Simulation summary

Formula, Symmetry, Case, Method, Remark, Calculated band-gap energy [eV], experiment
NbTi3Si2Ge2, Pmmm, "+2% uniaxial strain along [001], other dimensions held", LDA, -, 0.00, -
Al4TeSeS2, P3m1, -1.5% uniaxial strain along [1-100], HSE06+D3(BJ), -, 0.69, -
orthorhombic tantalum(V) nitride, -, "biaxial ε∥ = -3%, (001) plane", mBJ, -, 1.99, -
vanadium(II) fluoride (VF2), "P42/mnm, No. 136", -, TPSS, -, 0.95, -
cubic perovskite SrNbO3, Pm-3m, +1.2% biaxial strain in the (001) plane, AM05, -, 0.00, -
Nb3VO8, Cmmm, -3% uniaxial strain along [010], PBEsol, not the ground state, 0.00, -
TaW3S8, P-6m2, -, LDA, -, 0.00, -
Sn3PbS8, "Cmmm, No. 65", -, r²SCAN, -, 0.00, -
Zn3SSe2, Imm2, -, PBE+D3(BJ), -, 1.55, -
HgCs2F4, "I4/mmm, No. 139", "biaxial ε∥ = +1.5%, (001) plane", PBE+D3(BJ), -, 2.47, -
CSi2O6, "C2, No. 5", -, AM05, -, 6.26, -
AlB2N2P, "Cm, No. 8", -1.5% [001] uniaxial strain, PBE+D3(BJ), -, 0.63, -
WGeSi, "I4mm, No. 107", under +2.25% shear between [100] and [001], LDA (VWN), -, 0.00, -
Fe, Fm-3m, spins ferromagnetic, PBEsol, -, 0.00, "Fe (phase not stated): band gap 0 eV (a metal, no gap)"
ZnFe3C, "Pm-3m, No. 221", -, PW91, -, 0.00, -
Al2GaP3, "P3m1, No. 156", "biaxial ε∥ = -1.5%, (11-20) plane", HSE06@PBE, -, 2.05, -
LiTiO3, P4mm, -, PBEsol, -, 0.00, -
SnSi3O8, "Immm, No. 71", -, PBE0@PBE, -, 5.98, -
Pb2ZrTiO6, P4/mmm, -, PBEsol, -, 1.62, -
Al2NaKTe4, "I422, No. 97", -, GW (G₀W₀@PBE), -, 2.43, -
zinc-blende BeSe, F-43m, +2% uniaxial strain along [110], GW (G₀W₀@PBEsol), -, 3.51, unstrained BeSe (F-43m): band gap 4.2 eV
Ni2CoPtGe2Si2, "Pm, No. 6", -, LDA, -, 0.00, -
Ba2NbSnO6, P4/mmm, +1.5% biaxial strain in the (001) plane, r²SCAN, -, 0.00, -
Fe2BaP2I2, "Immm, No. 71", NSP calculation, PBEsol, -, 0.00, -